First-principles data

Calculations on the (010) facet of monoclinic In4AsSb3 in C2/m (film thickness 4.2 Å) with PET-OMat-S (machine-learned potential) yield a surface energy of 0.3 J/m2. When NiAl (Pm-3m) is measured, a = 2.88 Å (B2, kappa-iii precipitate in cast nickel-aluminium bronze). With PBEsol, we obtain for beta-nickel monoaluminide a lattice constant a of 2.863 Å. With optPBE-vdW, we obtain for hexagonal niobium disulphide in P-6m2 a density of states within about 0.4 eV of the Fermi level of 0.730 states/eV per atom. Calculations on a Cd_V center in tetragonal lanthanum orthovanadate in I41/amd (1 in every 6 substituted) with r2SCAN (remark: doubtful) yield a substitution energy of 12.7 eV. With LDA, we obtain for cubic Y2CuGa in Fm-3m a density of states within about 0.2 eV of the Fermi level of 0.824 states/eV per atom and a mean Fermi velocity of 2.265 10⁵ m/s. Calculations on the (100) facet of orthorhombic Y3GeTe2 in Immm (film thickness 6.3 Å) with HSE06 yield a work function of 3.4 eV. With PET-OMat-S (machine-learned potential), we obtain for the (100) facet of tetragonal Sn2HgS3 in I4/mmm (film thickness 5.9 Å) a surface energy of 0.4 J/m2. Calculations on monoclinic GaAlTe3 in Cc with PBEsol yield a bulk modulus of 28 GPa.